* TiAl (P4/mmm), Br trapped at a vacancy of Al, Br next to 8 Ti and 4 Al, including the vacancy's formation, Br taken from HBr with release of H2, removed Al referred to the pure element: r2SCAN (remark: not checked against measurements; run without spin, though r2SCAN would give the crystal moments) solution energy without ZPE correction 2.84 eV, E_sol (with ZPE) 2.83 eV